First-principles data

- Fe2SiO4 [Pnma]: rev-vdW-DF2 formation energy -1.77 eV/atom; vs expt.: formation enthalpy -1479.9 kJ/mol (fayalite, 298 K)
- V5Si3 [I4/mcm]: HSE06+D3 formation energy -0.77 eV/atom; vs expt.: formation enthalpy -395 kJ/mol
- CsHoZnTe3 (cesium holmium zinc telluride) [#63]: HSE06+D3 formation energy -1.28 eV/atom
- Be4Si2O7(OH)2 [#36]: B3LYP formation energy -2.72 eV/atom